Computed values

Al substituting for Si (site 1 of 2) in BaSrSi4 [P2/m] (1 in 16) was studied in DFT (PBEsol), where its mean density of states in a window of roughly ±0.4 eV centred on E_F equals 0.333 states/eV per atom.
Within DFT-LDA, a Cl-for-S substitution (next to 3 Zr) in VZrS₄ [P6̄m2] (+1% (0001) epitaxial strain, dopant fraction 1/16) is found to have a mean density of states in a window of roughly ±0.4 eV centred on E_F of 0.610 states/eV per atom, a spin polarization near the Fermi level of -8.26 %, a total spin moment m_s of the cell of 1.826 μB and a largest on-site spin moment of 0.550 μB.
ZnAu [P6₃/mmc] was studied in DFT (PBEsol) (remark: doubtful: the k-mesh, or the interpolation on it, may be too coarse), where its mean density of states in a window of roughly ±0.4 eV centred on E_F equals 0.287 states/eV per atom.
MoW₂NbSe₈ [Pmm2] was studied in rSCAN, where its mean density of states in a window of roughly ±0.4 eV centred on E_F equals 0.246 states/eV per atom.
A Cl-for-N substitution in Ti₄C₃N [R3̄m] (substituted fraction x = 1/4) was studied in DFT-LDA, where its mean density of states in a window of roughly ±0.4 eV centred on E_F equals 0.273 states/eV per atom.
A Nb-for-Ta substitution (site 3 of 3) in Mo₃WTa₃ [R3m] (-2.25% (0001) epitaxial strain, dopant fraction 1/12) was studied in DFT-LDA, where its mean density of states in a window of roughly ±0.4 eV centred on E_F equals 0.495 states/eV per atom.
Within r2SCAN meta-GGA, an O-for-N substitution (site 2 of 4) in NbHf₆N₇ [R3̄m] (14.3% O-doped) (remark: doubtful: the average over energy may be far from the value at the Fermi level itself, and can even change the other way) is found to have a mean density of states in a window of roughly ±0.4 eV centred on E_F of 0.321 states/eV per atom.
A Br-for-Te substitution (4-fold site) in a sheet of lanthanum tritelluride (substituted fraction x = 1/24) was studied in DFT-LDA, where its mean density of states in a window of roughly ±0.4 eV centred on E_F equals 0.673 states/eV per atom.
Within GFN1-xTB (tight binding), TaW3S8 [Pmm2] is found to have a mean density of states in a window of roughly ±0.4 eV centred on E_F of 0.287 states/eV per atom.
Within r2SCAN meta-GGA, a F-for-O substitution (site 3 of 3) in Ir₃RuO₈ [Cmmm] (12.5% F-doped) is found to have a mean density of states in a window of roughly ±0.4 eV centred on E_F of 0.472 states/eV per atom.
Within TPSS, Au substituting for Mg (site 1 of 2) in Li3Mg3Ag2 [Amm2] (8.33% Au) is found to have a mean density of states in a window of roughly ±0.4 eV centred on E_F of 0.349 states/eV per atom.
Within DFT (PBEsol), an In-for-Al substitution (site 3 of 5) in Al₅CuNi [R3m] (substituted fraction x = 1/20) is found to have a mean density of states in a window of roughly ±0.4 eV centred on E_F of 0.392 states/eV per atom.
Cl substituting for S (site 1 of 2) in Pt4S2Se3Te3 [P3m1] (25% Cl) was studied in r2SCAN+D3(BJ), where its mean density of states in a window of roughly ±0.4 eV centred on E_F equals 0.340 states/eV per atom.
A Se-for-As substitution in In₃AsSb₂ [P3̄m1] (substituted fraction x = 1/4) was studied in PBE+D3(BJ) (remark: doubtful), where its mean density of states in a window of roughly ±0.4 eV centred on E_F equals 0.452 states/eV per atom.
Sc8Cu3AgAl4 [Pm-3m] was studied in DFT-LDA, where its mean density of states in a window of roughly ±0.4 eV centred on E_F equals 0.830 states/eV per atom.
Within DFT-LDA, a C-for-N substitution in Sc₃NSe₃ [P6̄2m] (25% C-doped) is found to have a mean density of states in a window of roughly ±0.4 eV centred on E_F of 0.174 states/eV per atom.
Within DFT (PBE), Nb substituting for Ta in Ti2TaAlC2 [P63mc] (16.7% Nb) is found to have a mean density of states in a window of roughly ±0.4 eV centred on E_F of 0.321 states/eV per atom.
Within DFT-LDA, a P-for-O substitution (next to 2 Ru and 1 W) in RuWO₄ [Cmmm] (25% P-doped) is found to have a mean density of states in a window of roughly ±0.4 eV centred on E_F of 0.407 states/eV per atom.
Within DFT (PBEsol), a Zr-for-Ta substitution in NbTa₂CN₂ [Amm2] (12.5% Zr-doped) is found to have a mean density of states in a window of roughly ±0.4 eV centred on E_F of 0.289 states/eV per atom.
Within DFT-LDA, a neutral Al vacancy in YAl2Ge2 [P-3m1] (30-atom cell) is found to have a mean density of states in a window of roughly ±0.4 eV centred on E_F of 0.250 states/eV per atom.
Within DFT-LDA, a neutral Nb vacancy in WC-type NbN [P-6m2] (36-atom cell) (remark: doubtful) is found to have a mean density of states in a window of roughly ±0.4 eV centred on E_F of 0.207 states/eV per atom.
A Zn-for-Ag substitution (site 3 of 4) in AlAg [Pm] (25% Zn doping, +1.5% biaxial strain in the (001) plane) was studied in PBEsol+D3(BJ) (remark: doubtful: the k-mesh, or the interpolation on it, may be too coarse), where its mean density of states in a window of roughly ±0.4 eV centred on E_F equals 0.344 states/eV per atom.
Within r2SCAN meta-GGA, a neutral W vacancy in WVS4 [P-6m2] (24-atom cell) is found to have a mean density of states in a window of roughly ±0.4 eV centred on E_F of 0.392 states/eV per atom, a spin polarization near the Fermi level of -8.83 %, a total spin moment m_s of the cell of 4.871 μB and a largest on-site spin moment of 0.860 μB.
The neutral N self-interstitial in Mo₂NbCN₂ [P3m1] (supercell of 24 atoms) was studied in DFT-LDA, where its mean density of states in a window of roughly ±0.4 eV centred on E_F equals 0.319 states/eV per atom.
The (10-10) surface of WN [P63mc] (7.5 Å film) was studied in optB88-vdW, where its mean density of states in a window of roughly ±0.4 eV centred on E_F equals 0.582 states/eV per atom.
Within DFT (PBE), Ta substituting for Mo (site 1 of 2) in Nb2W3Mo2 [Fmm2] (25% Ta) is found to have a mean density of states in a window of roughly ±0.4 eV centred on E_F of 0.598 states/eV per atom.
CrAsBr [P3m1] was studied in DFT-LDA, where its mean density of states in a window of roughly ±0.4 eV centred on E_F equals 0.467 states/eV per atom, its spin polarization near the Fermi level equals 64.45 % and its largest on-site spin moment equals 2.758 μB.
NiCo₃Si₄ [R3] was studied in DFT-LDA, where its mean density of states in a window of roughly ±0.4 eV centred on E_F equals 0.342 states/eV per atom.
A Ga-for-Si substitution in CrB-type calcium monosilicide [Cmcm] (6.25% Ga-doped) was studied in DFT (PBE), where its mean density of states in a window of roughly ±0.4 eV centred on E_F equals 0.403 states/eV per atom.
Within DFT (PBEsol), the (010) surface of orthorhombic NiGe [Pnma] (6.9 Å film) is found to have a mean density of states in a window of roughly ±0.4 eV centred on E_F of 0.520 states/eV per atom.
Within DFT (PBEsol), disilver sulfide [P4₃2₁2] is found to have a mean density of states in a window of roughly ±0.4 eV centred on E_F of 0.168 states/eV per atom.
Within MS2, Ta₂ZrSi₆ [C222] is found to have a mean density of states in a window of roughly ±0.4 eV centred on E_F of 0.238 states/eV per atom.